DFT results

## YScRh [P-62m]
r2SCAN results
average net Bader charge per Y atom: 1.50 e
average net Bader charge per Sc atom: 1.31 e
average net Bader charge per Rh atom: -2.81 e

## La2Co2Ga [Immm]
r2SCAN results
average net Bader charge per La atom: 1.15 e
average net Bader charge per Co atom: -0.86 e
average net Bader charge per Ga atom: -0.57 e

## TmCd3 [Cmcm]
r2SCAN results
average net Bader charge per Tm atom: 1.45 e
average net Bader charge per Cd atom: -0.48 e

## BaCa2Al2Ge2 [Immm]
r2SCAN results
average net Bader charge per Ba atom: 1.11 e
average net Bader charge per Ca atom: 1.38 e
average net Bader charge per Al atom: 0.35 e
average net Bader charge per Ge atom: -2.29 e

## Ag3Te2 [Ibam]
r2SCAN results
average net Bader charge per Ag atom: 0.19 e
average net Bader charge per Te atom: -0.28 e

## K3Sr2UO6 [C2/m]
r2SCAN+U results
average net Bader charge per K atom: 0.81 e
average net Bader charge per Sr atom: 1.56 e
average net Bader charge per U atom: 2.71 e
average net Bader charge per O atom: -1.38 e

## NaLiNbCl6 [P-31c]
r2SCAN+rVV10 results
average net Bader charge per Na atom: 0.89 e
average net Bader charge per Li atom: 0.91 e
average net Bader charge per Nb atom: 2.22 e
average net Bader charge per Cl atom: -0.67 e

## CrTiO4 [P2_1/c]
r2SCAN+U results
average net Bader charge per Cr atom: 2.10 e
average net Bader charge per Ti atom: 2.42 e
average net Bader charge per O atom: -1.13 e

## FeV3O8 [Cm]
r2SCAN+U results
average net Bader charge per Fe atom: 1.95 e
average net Bader charge per V atom: 2.26 e
average net Bader charge per O atom: -1.09 e

## Ba5WN5 [C2/m]
r2SCAN+rVV10 results
average net Bader charge per Ba atom: 1.28 e
average net Bader charge per W atom: 2.24 e
average net Bader charge per N atom: -1.67 e

## Ta2Rh5Pt [Pbam]
r2SCAN results
average net Bader charge per Ta atom: 1.64 e
average net Bader charge per Rh atom: -0.48 e
average net Bader charge per Pt atom: -0.86 e

## Na2NbSe3 [P-1]
r2SCAN results
average net Bader charge per Na atom: 0.85 e
average net Bader charge per Nb atom: 1.65 e
average net Bader charge per Se atom: -1.12 e

## Rb3La2PuSe6 [C2/m]
r2SCAN+rVV10 results
average net Bader charge per Rb atom: 0.79 e
average net Bader charge per La atom: 1.86 e
average net Bader charge per Pu atom: 1.76 e
average net Bader charge per Se atom: -1.31 e

## BiCo2BP2O10 [P2_1/m]
r2SCAN+U results
average net Bader charge per Bi atom: 2.06 e
average net Bader charge per Co atom: 1.48 e
average net Bader charge per B atom: 2.44 e
average net Bader charge per P atom: 3.89 e
average net Bader charge per O atom: -1.52 e

## MoPt2 [Cmcm]
r2SCAN results
average net Bader charge per Mo atom: 1.10 e
average net Bader charge per Pt atom: -0.55 e

## YRuB2 [Pnma]
r2SCAN results
average net Bader charge per Y atom: 1.67 e
average net Bader charge per Ru atom: -0.43 e
average net Bader charge per B atom: -0.62 e

## BaSrGaSi [Amm2]
r2SCAN results
average net Bader charge per Ba atom: 1.14 e
average net Bader charge per Sr atom: 1.31 e
average net Bader charge per Ga atom: -1.03 e
average net Bader charge per Si atom: -1.42 e

## Y2Ni5Zn5 [Pmmm]
r2SCAN results
average net Bader charge per Y atom: 1.69 e
average net Bader charge per Ni atom: -0.53 e
average net Bader charge per Zn atom: -0.14 e

## Ti2Mn2RhIrGa2 [P-4m2]
r2SCAN results
average net Bader charge per Ti atom: 1.35 e
average net Bader charge per Mn atom: 0.33 e
average net Bader charge per Rh atom: -1.43 e
average net Bader charge per Ir atom: -1.86 e
average net Bader charge per Ga atom: -0.04 e

## LaI2Cl [Cmcm]
r2SCAN+rVV10 results
average net Bader charge per La atom: 1.95 e
average net Bader charge per I atom: -0.62 e
average net Bader charge per Cl atom: -0.72 e

## Cs3LaBr6 [C2/c]
r2SCAN+rVV10 results
average net Bader charge per Cs atom: 0.85 e
average net Bader charge per La atom: 2.00 e
average net Bader charge per Br atom: -0.76 e

## C16H10O2S [P-1]
r2SCAN+rVV10 results
average net Bader charge per C atom: 0.08 e
average net Bader charge per H atom: 0.09 e
average net Bader charge per O atom: -1.16 e
average net Bader charge per S atom: 0.22 e

## K2AgBr4 [P4/mmm]
r2SCAN+rVV10 results
average net Bader charge per K atom: 0.85 e
average net Bader charge per Ag atom: 0.58 e
average net Bader charge per Br atom: -0.57 e

## TaNbRhIr [I-4m2]
r2SCAN results
average net Bader charge per Ta atom: 1.21 e
average net Bader charge per Nb atom: 1.14 e
average net Bader charge per Rh atom: -0.90 e
average net Bader charge per Ir atom: -1.45 e

## C9H16O5 [P2_1]
r2SCAN+rVV10 results
average net Bader charge per C atom: 0.43 e
average net Bader charge per H atom: 0.11 e
average net Bader charge per O atom: -1.14 e

## PtAs2 [Pnnm]
r2SCAN results
average net Bader charge per Pt atom: -0.34 e
average net Bader charge per As atom: 0.17 e

## GaAsO3 [Pcca]
r2SCAN results
average net Bader charge per Ga atom: 1.98 e
average net Bader charge per As atom: 1.84 e
average net Bader charge per O atom: -1.27 e

## CeGdSe4S2 [Amm2]
r2SCAN+rVV10 results
average net Bader charge per Ce atom: 1.82 e
average net Bader charge per Gd atom: 1.86 e
average net Bader charge per Se atom: -0.30 e
average net Bader charge per S atom: -1.24 e

## Cu2MnGeSe4 [Pmn21]
r2SCAN results
average net Bader charge per Cu atom: 0.43 e
average net Bader charge per Mn atom: 1.12 e
average net Bader charge per Ge atom: 0.98 e
average net Bader charge per Se atom: -0.74 e

## TeO2 [Pmc2_1]
r2SCAN+rVV10 results
average net Bader charge per Te atom: 2.41 e
average net Bader charge per O atom: -1.20 e

## Ba8In3 [Pm-3m]
r2SCAN results
average net Bader charge per Ba atom: 0.85 e
average net Bader charge per In atom: -2.28 e

## Ca3Ag3Au [R-3]
r2SCAN results
average net Bader charge per Ca atom: 1.38 e
average net Bader charge per Ag atom: -0.97 e
average net Bader charge per Au atom: -1.24 e